Calculated properties

Crystal  Space group  Case  Theory  Remark  Result
HfO$_2$(001) (monoclinic, aminated, 3.8 bridging NH$_2$ + 3.8 bridging OH per nm²)  -  O atom (bonded to Ru; one of 3 alike) of intact adsorbed RuO4, 0.95 nm⁻² coverage  r²SCAN ΔSCF on r²SCAN+rVV10 geometries  not checked against measurements; the surface is metastable, as it has a lower form; less sure, as electrons probably drifted into a level that the hole pulls down  core-level O 1s binding-energy shift (relative to O bonded to Ru in gaseous RuO4) -2.84 eV; final-state (screening) part of the O 1s shift (relative to O bonded to Ru in gaseous RuO4) -2.53 eV
isolated Mo adatom at a close-packed step edge of Nb(110)  -  -  transition-state theory on RPBE with PBEsol's prefactor  the same calculation in r2SCAN+rVV10 missed its lab check on barriers; the adatom is metastable, as it's lower once it enters or rearranges the surface; the slab's magnetism may be an artefact  rate per path of descending the step by a hop (25 °C) 3.2e-14 s⁻¹; rate per path of descending the step by a hop (100 °C) 4.9e-09 s⁻¹; rate per path of descending the step by a hop (250 °C) 0.0040 s⁻¹; rate per path of descending the step by a hop (400 °C) 7.6 s⁻¹
gaseous tmeda  -  name: tetramethylethylenediamine  G0W0@ωB97X-D3(BJ)//ωB97X-D3(BJ)  not checked against measurements  binding energy of occupied level 14 (counted from the highest, with levels of like energy grouped) 21.6 eV; binding energy of occupied level 15 (counted from the highest, with levels of like energy grouped) 22.8 eV; binding energy of occupied level 16 (counted from the highest, with levels of like energy grouped) 23.9 eV; binding energy of occupied level 17 (counted from the highest, with levels of like energy grouped) 28.1 eV; binding energy of occupied level 18 (counted from the highest, with levels of like energy grouped) 28.7 eV
wurtzite GaN  -  Ga-site Re ($\mathrm{Re_{Ga}}$), charge state +2, 2 unpaired electrons, free-carrier scattering neglected, defect concentration 1 × 10²⁰ cm⁻³, T = 300 K, RTA  r²SCAN + T-matrix and Boltzmann transport  this method missed its lab check on dopants that give free carriers; the defect's scattering is probably a little low; leaves out scattering by the defect's spin or reorientation  phonon frequency (below which 50% of the heat is carried) 1.8 THz; phonon mean free path (below which 50% of the heat is carried) 780 nm
W(110)-(2×1)-O (θ = 1/2, 3-fold hollow sites)  -  N atom (in NH2; bonded to 2 H, and to 2 W of the surface) of the adsorbed product of the step NH3 → NH2* + H* (NH3 dissociates at a bond to H), 0.88 nm⁻² coverage  PBEsol ΔSCF on r²SCAN+rVV10 geometries  its lab check passed, but had no case like this; the product may have lower forms  core-level N 1s binding energy (from the Fermi level, calibrated to one measured line) 398.30 eV
Mo  Im$\bar{3}$m  Mn_Mo + N_i defect complex, supercell of 108 sites, pair distance 1.85 Å, 4 shared host neighbours, N with 5 neighbouring Mo  r2SCAN  -  shortest N-Mo distance 1.98 Å
amorphous In-Ga oxide (In:Ga = 3:1)  -  O atom (bonded to 2 In and 1 Ga; 3.25 Å from the defect) at an O vacancy (charge 0; the missing O was bonded to 2 In and 1 Ga; nearest metals In at 1.9 Å, In at 2.1 Å, Ga at 2.1 Å, In at 3.4 Å and In at 3.5 Å)  HSE06 on r²SCAN geometries  such values missed their lab check; a learned potential made the glass; it may ionize in a larger cell  quadrupole coupling C_Q of ¹⁷O 5.79 MHz
monoclinic ZrO$_2$  -  Ta-Sc pair ($\mathrm{Ta_{Zr}}$–$\mathrm{Sc_{Zr}}$), charge -1, spin 1/2, about C1 symmetry, nucleus: Ta with 7 O at 2.02 to 2.24 Å, part of the defect and with the most spin  DD-PBE0 on HSE06 geometries  -  net spin on the atom (in its Voronoi cell) 0.635 electrons
interstitial Ga in amorphous Ga$_2$O$_3$  -  q = +3, midgap Fermi level, mean over the most stable site in each supercell  r²SCAN+rVV10 on r²SCAN geometries  not checked against measurements; a learned potential made the glass  solution energy (against bulk Ga) -3.06 eV; solution energy (against a free Ga atom) -6.09 eV
interstitial Sc in amorphous La$_2$O$_3$  -  ε$_F$ = E$_g$/2, referenced to the VBM  DD-PBE0 on r²SCAN geometries  not checked against measurements; a learned potential made the glass; this method may prefer other sites  most stable charge state 3 e
thermal ALD of MoSi$_2$ on Mo/Si-terminated tetragonal MoSi$_2$(110) from Mo(PF$_3$)$_6$, then SiHCl$_3$, then H$_2$  -  doses: 10 Pa for 2 s then 100 Pa for 10 s then 100 Pa for 10 s, with 5 s purges  a mean-field microkinetic model on rev-vdW-DF2 (worse than guessing on published processes)  this model missed its lab check; some by-products' volatility is assumed; no growth of MoSi2; that may be false, as this functional puts deposition too far uphill  net Mo growth per cycle (400 °C) 0.00 atoms/nm²; net Si growth per cycle (400 °C) 0.00 atoms/nm²
TMS-silylated amorphous SiO$_2$ with 2.1 O-SiMe3 and 2.1 OH per nm²  -  C atom (in C5H9N2, which has no bond to the surface; bonded to H, C and N; one of 2 alike) of reacted 1,3-dimethylimidazol-2-ylidene (turned into C5H9N2 (with H from the slab, with no bond to the surface)), 0.69 nm⁻² coverage  HSE06 ΔSCF on r²SCAN+rVV10 geometries  not checked against measurements; one small patch, and a learned potential made the glass; the surface is metastable, as it has a lower form; other products may be lower  core-level C 1s binding-energy shift (relative to C bonded to H, C and N in gaseous IMe) 0.93 eV